Calculated properties

Task: estimate the HSE06 result for C on O's site next to interstitial H in beta-Ga2O3 (C2/m) (remark: C_O–H_i(+5) may not be converged; the host may rearrange around C_O–H_i(+5)).
Answer: metastable transition level above valence band (+5/+4) 1.91 eV and metastable transition level below conduction band (+5/+4) 2.27 eV

Task: estimate the r2SCAN result for a BaN₂Si(0 2 1) slab (#64) (outermost layer SiN₂, subsurface Ba).
Answer: filled surface states above valence top 0.11 eV, empty surface states below conduction bottom 1.03 eV and tensile surface stress averaged over directions 0.3 N/m

Q: What does r2SCAN give for the (310) surface of Sr2Cu(AsO4)2 (C2/m) (ending in 3 O over O, from the bulk band edges)?
A: The ionization energy is 7.0 eV.

Task: estimate the r²SCAN+U result for a neutral O vacancy in BaFe4O7 (P63/m) (site 2a at 0 0 0.25, O-rich).
Answer: change of net moment 0.0 μB